Calculated properties

formula, symmetry, theory, remark, result
tetragonal KCuZnTe2, "I-4m2, tetragonal", DD-r2SCANH with spin-orbit coupling, -, excess of the smallest direct bandgap over the fundamental bandgap at the DD-r2SCANH level 0.07 eV
monoclinic Na3Co2AlO6, "C2/m, monoclinic", r2SCAN+U, without LO-TO splitting, ω_max(Γ) 630 cm-1
tetragonal SrCo2As2, "I4/mmm, tetragonal", r²SCAN, -, formation energy -0.61 eV/atom
stannite-type Cu2HgSnSe4, -, r²SCAN, -, formation energy -0.33 eV/atom
hexagonal Ru3Rh7, "P-6m2, hexagonal", r²SCAN, -, formation energy 0.00 eV/atom
orthorhombic CsLuCdTe3, "Cmcm, orthorhombic", Boltzmann equation in r2SCAN, -, "wave-like tunneling fraction of the lattice thermal conductivity at 300 K from the Boltzmann transport equation with r2SCAN 7.90 %; max/min LTC anisotropy at 300 K (DFT-r2SCAN + BTE) 4.06; lattice thermal conductivity along the least conductive direction at 300 K (BTE, r2SCAN) 0.33 W/m·K; r2SCAN BTE mode-averaged phonon linewidth normalized by frequency at 300 K 2.55 %; average lattice thermal conductivity at 300 K (r2SCAN) 0.80 W/m·K"
orthorhombic BaIn4Se7, "Pmn21, orthorhombic", r2SCAN+rVV10, -, "BTE-calculated LTC along the a axis at 300 K using r2SCAN 0.34 W/m·K; κL along b at 300 K (r2SCAN, phonon BTE) 0.47 W/m·K; c-axis phonon thermal conductivity κph at T = 300 K (Boltzmann transport equation, r²SCAN meta-GGA) 0.45 W/m·K; r2SCAN BTE mean free path Λ50 at 50% thermal conductivity accumulation at 300 K 6.3 nm; lattice contribution to the thermal conductivity at 300 K (directional average, single isotope per element, r2SCAN + BTE) 0.43 W/m·K; four-phonon contribution to the total scattering rate of heat-carrying phonons at 300 K (BTE, r2SCAN) 22.7 %"
tetragonal Cu4HfSe4, "I-42m, tetragonal", strained cells' stresses (r2SCAN), -, AMSET input longitudinal modulus 108 GPa